crystal & symmetry & functional & computed smallest direct gap [eV] \\
\hline
ScInN2 & P4/mmm & r²SCAN & 1.356 \\